Relaxed structures from a DFT study of F on O's site next to F on O's site in TiO2 (P42/mnm)

They can include metastable forms, forms that only their symmetry keeps from distorting, and reference structures, such as a clean host or a free molecule. Many lattices were held, and may come from another functional. Learned potentials proposed many of the starting structures, and made any amorphous part.

A supercell with the defect (2 F, 94 O and 48 Ti atoms, net moment 2 μB), relaxed in HSE06:
144
Lattice="0 9.1924 8.8595 9.1924 0 -8.8595 0 9.1924 -8.8595" pbc="T T T"
Ti 9.186 9.152 -14.755
O 7.821 7.814 -14.696
O 5.494 8.308 -13.303
O 8.304 10.098 -13.279
Ti 6.867 11.507 -13.204
O 7.802 7.791 -11.803
Ti 4.596 9.173 -11.797
Ti 9.127 9.18 -11.83
O 6.005 10.594 -11.82
O 7.781 12.384 -11.819
Ti 6.911 6.884 -10.418
O 5.513 8.314 -10.351
O 3.714 10.102 -10.355
O 5.482 12.881 -10.355
O 8.298 5.491 -10.33
O 8.307 10.092 -10.337
Ti 6.891 11.52 -10.31
O 8.293 14.67 -10.348
O 7.768 3.174 -8.858
Ti 4.736 4.713 -8.854
O 6.013 6.017 -8.859
O 3.235 7.819 -8.934
O 7.801 7.801 -8.852
Ti 9.147 9.127 -8.868
O 6.011 10.605 -8.864
O 7.786 12.386 -8.865
Ti 4.61 9.176 -8.842
O 8.286 0.906 -7.391
O 5.502 3.69 -7.397
O 3.717 5.471 -7.397
O 8.295 5.495 -7.384
Ti 2.299 6.886 -7.394
O 0.881 8.311 -7.386
O 5.495 8.305 -7.384
O 3.709 10.082 -7.384
O 8.304 10.097 -7.384
Ti 2.258 11.515 -7.405
Ti 6.945 11.461 -7.403
O 5.488 12.901 -7.384
O 8.315 14.671 -7.386
Ti 6.896 16.093 -7.393
Ti 6.999 2.4 -7.295
Ti 6.942 6.885 -7.33
O 6.012 1.414 -5.924
O 3.185 3.184 -5.924
O 7.804 3.206 -5.904
Ti 4.528 4.532 -5.913
O 6.008 6.013 -5.915
O 7.795 7.793 -5.912
Ti 9.155 9.149 -5.856
Ti 4.566 9.187 -5.921
O 1.416 10.602 -5.904
O 6.005 10.597 -5.912
O 3.192 12.384 -5.912
O 7.78 12.379 -5.904
Ti 4.632 13.787 -5.924
O 1.374 5.974 -5.837
O 3.23 7.825 -5.848
O 5.965 15.156 -5.848
Ti 2.327 6.913 -4.498
Ti 2.348 11.485 -4.505
Ti 6.848 11.49 -4.503
Ti 6.867 16.064 -4.497
O 3.709 0.906 -4.441
O 5.488 3.691 -4.442
O 3.701 5.482 -4.444
O 8.302 5.486 -4.435
Ti 6.817 6.873 -4.393
O 0.904 8.314 -4.422
O 5.504 8.311 -4.412
O 3.718 10.112 -4.42
O 8.296 10.083 -4.437
O 0.901 12.899 -4.437
O 5.477 12.869 -4.419
O 3.692 14.671 -4.412
O 8.291 14.668 -4.422
Ti 2.379 16.104 -4.392
Ti 2.324 2.287 -4.345
O 3.191 3.196 -2.961
Ti 0.066 4.613 -2.966
O 5.985 5.994 -2.972
O 7.793 7.789 -2.973
O 1.4 10.582 -2.962
O 7.795 12.4 -2.962
O 1.403 15.194 -2.973
O 3.211 16.988 -2.971
Ti 4.597 4.62 -2.935
O 1.395 6 -2.944
O 3.195 7.787 -2.931
Ti 9.147 9.139 -2.939
Ti 4.663 9.232 -2.925
O 6.015 10.606 -2.937
O 3.182 12.376 -2.937
Ti 4.531 13.749 -2.927
Ti 0.045 13.846 -2.94
O 6.001 15.196 -2.931
Ti 2.283 6.911 -1.559
Ti 2.196 11.393 -1.57
Ti 6.998 11.593 -1.569
Ti 2.306 2.27 -1.452
O 0.89 3.699 -1.478
O 3.684 5.477 -1.492
O 0.9 8.298 -1.47
O 5.487 8.317 -1.464
O 3.699 10.099 -1.461
O 8.298 10.111 -1.483
O 0.898 12.871 -1.483
O 5.498 12.883 -1.461
O 3.709 14.665 -1.464
O 0.903 17.505 -1.489
Ti 6.918 6.88 -1.404
Ti 2.282 16.104 -1.404
O 5.961 5.971 -0.074
O 7.827 7.822 -0.073
O 1.37 15.159 -0.074
O 1.411 1.403 -0.006
O 3.185 3.185 -0.005
Ti 4.589 4.614 0.016
Ti 0.054 4.664 -0.006
O 1.396 5.989 0.008
O 3.184 7.773 0.001
Ti 4.462 9.077 0.007
Ti 9.164 9.2 0.016
O 1.429 10.615 0.001
F 5.98 10.578 -0.003
F 3.214 12.405 -0.003
Ti 0.035 13.781 0.018
O 0.893 3.693 1.476
O 3.702 5.485 1.476
Ti 2.261 6.902 1.532
O 0.903 8.295 1.476
O 5.481 8.32 1.462
O 3.694 10.1 1.462
O 0.91 12.883 1.468
Ti 2.201 11.386 1.564
O 1.402 5.997 2.948
O 3.189 7.776 2.945
Ti 4.67 9.257 2.949
Ti 0.047 4.633 3.004
O 1.393 10.583 2.955
Ti 0.006 13.825 2.966
O 0.895 8.303 4.425
O 0.891 12.883 4.44
O 1.415 10.599 5.9
